DFT results

compound  space group  case  functional  remark  result  experimental value
(001) Ru2ThB2 surface  Fddd, no. 70  5.0 Å thick layer  r2SCAN  -  density of states N(E) averaged over approximately EF ± 0.2 eV 0.280 states/eV per atom  -
RuIrGeSi  P4mm  -  r2SCAN  -  density of states N(E) averaged over approximately EF ± 0.2 eV 0.416 states/eV per atom  -
(10-10) ZnMgO2 surface  R-3m, no. 166  4.4 Å thick layer  HSE06@PBE  -  calculated band gap Eg 2.53 eV  Mg0.5Zn0.5O (alloy): band gap = 4.5 eV (film)
Li2FeCl4  Cmmm  neutral Li vacancy, 28-atom cell  PBE  -  net spin magnetisation per cell 17 Bohr magnetons; maximum local spin moment 3.684 Bohr magnetons  -
Al4TaTi  Amm2, no. 38  substitutional scandium impurity at the tantalum site (ScTa), substitution level 1/6  r2SCAN  -  density of states N(E) averaged over approximately EF ± 0.4 eV 0.397 states/eV per atom  -
Ba4Ge2Se4TeS3  Pm, no. 6  -  r2SCAN  doubtful  hole effective mass (harmonic mean over directions) 0.564 mₑ  -
Hf4TiN5  C2/m  neutral Hf vacancy (site 2 of 2), 30-atom cell  PBEsol  -  average outward displacement of the defect's nearest neighbors 0.083 angstrom; displacement d_max of the most displaced host atom 0.140 angstrom  -
PtHfSe2Te2  P3m1, no. 156  substitutional bismuth impurity at the tellurium site (BiTe) (next to 3 Pt), substitution level 1/8  rVV10  -  density of states N(E) averaged over approximately EF ± 0.4 eV 0.364 states/eV per atom  -
AlAs  -  neutral copper interstitial defect (Cu_i), 54-atom supercell, As-rich conditions  PBE+D3(BJ)  doubtful: it includes the strain energy of another functional's geometry  defect formation energy 1.83 eV  -
L12 PbPt3  Pm-3m, no. 221  substitutional antimony impurity at the lead site (SbPb), substitution level 1/8  PW91  -  density of states N(E) averaged over approximately EF ± 0.4 eV 0.358 states/eV per atom  -
(100) GaInSeTe surface  C2, no. 5  12.7 Å thick layer  PBEsol  doubtful: it includes the strain energy of another functional's geometry  surface formation energy 0.14 J/m^2  -
CdBa5O6  Pmmm, no. 47  -  PBEsol  -  V/N 19.3 Å³ per atom  -
Al3InN4  P3m1, no. 156  neutral indium vacancy defect (VIn), 32-atom supercell, elemental reference states  r2SCAN  doubtful  defect formation energy 5.44 eV  -
AlB5N6  P-62m, no. 189  -  PET-MAD-S 1.6 (machine-learned potential)  doubtful: it includes the strain energy of another functional's geometry  mixing energy relative to BN and AlN in the P-6m2 structure 153.7 meV/atom  -
MnAlO3  P-1  Zn substituting for Mn, 1 in 6  HSE06  -  calculated HOMO-LUMO energy gap ΔEHL 1.954 eV; net spin magnetisation per cell 3 Bohr magnetons; maximum local spin moment 3.320 Bohr magnetons  -
(110) WNbC2 surface  P4/mmm, no. 123  8.8 Å thick layer  PBEsol  -  WF 4.01 eV  -